formula; space group; functional; remark; ratio of bulk modulus to shear modulus; speed of longitudinal sound waves [km s⁻¹]; transverse speed of sound [km s⁻¹]; Debye velocity [km s⁻¹]; Debye temperature [K]; κ_L,min [W/(m·K)]
CaNiPt; Imma; r2SCAN meta-GGA; metallic, and in good metals electrons carry most of the heat; 2.28; 4.55; 2.40; 2.68; 312; 0.79
TaNb₂O₆; P4₂/mnm; r2SCAN meta-GGA; -; 2.30; 7.31; 3.83; 4.29; 560; 1.6
Magnéli phase Ti₉O₁₇; -; r2SCAN+U; -; 2.09; 8.91; 4.82; 5.38; 729; 2.1
Mg₂Au₆Ga; P4₂/mnm; r2SCAN meta-GGA; metallic, and in good metals electrons carry most of the heat; 5.65; 3.24; 1.23; 1.39; 161; 0.48
Sr2GaAlS5; Cmc21; r2SCAN meta-GGA; -; 1.88; 5.02; 2.80; 3.12; 330; 0.75
Sc₆CoPt₅; Cmmm; r2SCAN meta-GGA; metallic, and in good metals electrons carry most of the heat; 2.73; 4.51; 2.24; 2.51; 288; 0.74
Zr₅Au₄Al; P4/mmm; r2SCAN meta-GGA; metallic, and in good metals electrons carry most of the heat; 3.12; 3.98; 1.88; 2.12; 235; 0.60
HfZr2Pd4Sb4; I-42m; r2SCAN meta-GGA; -; 2.45; 4.54; 2.33; 2.61; 274; 0.64
Co₄Ni₄Pt; I4/mmm; r2SCAN meta-GGA; metallic, and in good metals electrons carry most of the heat; 2.22; 5.74; 3.04; 3.40; 453; 1.3
C₁₂H₈N₄O₁₄Pr₂; C2/c; r2SCAN+rVV10; -; 2.02; 4.23; 2.31; 2.57; 338; 0.96
BaPd₃Ge; Imma; r2SCAN meta-GGA; metallic, and in good metals electrons carry most of the heat; 3.19; 3.89; 1.83; 2.06; 219; 0.54
InCrTe₂; P3̄m1; r2SCAN+rVV10; metallic, and in good metals electrons carry most of the heat; 2.08; 3.30; 1.78; 1.99; 196; 0.42